A surface Ta atom (bonded to H and 10 Ta, and to C of the adsorbate; 0.1 Å above the adsorbate-free surface's top heavy atom; one of 2 alike) beside reacted C2H4 (split into C2H2 (on Ta) and 2 × H (on Ta)) on clean Ta(110) (coverage 0.81 × 10¹⁴ cm⁻²) was studied in r2SCAN ΔSCF on r2SCAN+rVV10 geometries (remark: other products may be lower), where its E_B(Ta 4f7/2) (E_F = 0, calibrated to one experimental line) equals 22.19 eV, its Ta 4f7/2 CLS relative to the substrate component equals 0.62 eV, its Ta 4f7/2 XPS shift due to initial-state effects, measured from the substrate's own peak equals 0.69 eV and its Ta 4f7/2 core-level shift from the substrate line (final-state part only) equals -0.07 eV.
Within r2SCAN ΔSCF on r2SCAN+rVV10 geometries, a surface Ta atom (bonded to 5 N, and to N of the adsorbate; 0.5 Å below the adsorbate-free surface's top heavy atom; one of 3 alike) beside intact adsorbed Hf(NEtMe)4 on distorted cubic TaN(100) without adsorbates (coverage 0.65 × 10¹⁴ cm⁻²) (remark: its lab check passed, but had no case like this; the thin slab distorts; the surface is metastable, as it has a lower form; the slab is probably too thin, so it may be 0.4 eV off; its calibration, in a metal, may not carry over) is found to have an E_B(Ta 4f7/2) (E_F = 0, calibrated to one experimental line) of 23.97 eV.